Calculated properties

With HSE06 with spin-orbit coupling, we obtain for CuTl2LiSiTe4 in Ima2 a calculated band gap of 0.51 eV.
With r2SCAN+rVV10, we obtain for In2GeTe4 in P2_1/m a volume of 32.6 Å³ per atom.